Computed values

| crystal | space group | case | functional | result |
|---|---|---|---|---|
| ilmenite NiTiO3 | R-3 | (01-12) surface, ending in O over O and NiTi | r²SCAN+U | m$_{loc}$ of the uppermost Ni sites 1.65 μB |
| UPd₂Ga(100) slab | Pnma, #62 | top layer U, then Ga | r²SCAN | m$_{loc}$ of the uppermost U sites 2.68 μB |
| Ca3Fe4V6O24 | P-1 | (001) surface, ending in FeO2 over V | r²SCAN+U | m$_{loc}$ of the uppermost Fe sites 3.77 μB |
| L10 CoPt | P4/mmm | (101) surface, ending in CoPt over CoPt | r²SCAN | m$_{loc}$ of the uppermost Co sites 2.21 μB; m$_{loc}$ of the uppermost Pt sites 0.35 μB |
| BaFe$_{2}$(P$_{2}$O$_{7}$)$_{2}$(001) slab | P-1, No. 2 | top layer O, then PO | r²SCAN+U | m$_{loc}$ of the uppermost Fe sites 3.98 μB |
| YFe2B2 | I4/mmm | (101) surface, ending in B over Fe | r²SCAN | m$_{loc}$ of the uppermost Fe sites 1.94 μB |
| Cu$_{2}$NiO$_{3}$ (copper nickel oxide) | Pmmn, No. 59 | (001)-oriented surface, top layer Ni, then O and 2 Cu | r²SCAN+U | m$_{loc}$ of the uppermost Ni sites 1.58 μB; m$_{loc}$ of the uppermost Cu sites 0.56 μB |
| CoBi$_{3}$ intermetallic | P2$_{1}$/c, No. 14 | (010)-oriented surface, top layer Bi, then 2 Bi | r²SCAN+rVV10 | m$_{loc}$ of the uppermost Co sites 0.63 μB |